Computed values

With DFT-PBEsol, we obtain for Sr<sub>2</sub>MgIr<sub>4</sub>Sb<sub>3</sub> in P-4m2, #115 a D(E) averaged from about 0.4 eV below to about 0.4 eV above E<sub>F</sub> of 0.509 states/eV per atom. Calculations on a (110)-oriented surface of Mn<sub>2</sub>AlSi in P4/mmm, #123 (6.1 Å thick) with hybrid DFT (HSE06) yield a total magnetic moment per atom of 1.76 μ_B/atom. Calculations on a (100)-oriented surface of RbCaCl<sub>3</sub> in P4/mbm, #127 (11.1 Å thick) with DFT (r2SCAN) yield a specific surface energy of 0.30 J/m². Calculations on a (010)-oriented surface of TiIr<sub>2</sub> in Cmmm, #65 (5.9 Å thick) with DFT (r2SCAN) yield a specific surface energy of 3.17 J/m². Calculations on a (110)-oriented surface of Hf<sub>5</sub>MoFe<sub>4</sub> in P4/mmm, #123 (8.8 Å thick) with DFT-PBEsol yield a specific surface energy of 2.45 J/m². With mTASK, we obtain for YSc4AlN6 in C2/m a hole effective mass (harmonic mean over directions) of 0.369 m_0. With DFT (r2SCAN), we obtain for the (10-10) surface of ScIrGa in P-62m (18.2 Å film) a workfunction of 3.49 eV. With r²SCAN+D3(BJ)+SOC, we obtain for a neutral boron vacancy (V<sub>B</sub>) (6-fold site) in IrB<sub>3</sub> in P6<sub>3</sub>/mmc, #194 (32-atom simulation cell) a D(E) averaged from about 0.4 eV below to about 0.4 eV above E<sub>F</sub> of 0.337 states/eV per atom. With DFT (LDA), we obtain for a neutral gold vacancy (V<sub>Au</sub>) (next to 1 Au, 5 Hf and 4 Rh) in Hf<sub>2</sub>RhAu<sub>3</sub> in P4mm, #99 (24-atom simulation cell) a D(E) averaged from about 0.4 eV below to about 0.4 eV above E<sub>F</sub> of 0.458 states/eV per atom. Calculations on substitutional oxygen on the fluorine site (O<sub>F</sub>) in Li<sub>2</sub>TiF<sub>6</sub> in P-31m, #162 (dopant: O, 16.7%) with DSH yield a calculated E<sub>gap</sub> (HOMO-LUMO) of 7.112 eV, a total spin magnetic moment of the cell of 1 μ_B and a maximum local spin moment of 0.792 μ_B. With AM05, we obtain for Sr4Al5Ga in Amm2 (remark: doubtful: it includes the strain energy of another functional's geometry) a formation enthalpy of -0.17 eV atom⁻¹. Calculations on a (100)-oriented surface of CaMgCu in Pbcm, #57 (5.7 Å thick) with DFT-PBEsol yield a workfunction of 2.90 eV.